formula	space group	system	method	remark	binding energy of a single interstitial Li atom [eV]	voltage on addition of one Li atom [V]
InIr2O6	P2_1/m	Li at an interstitial site (Li_i)	r²SCAN	may include the filling of a band	2.62	2.62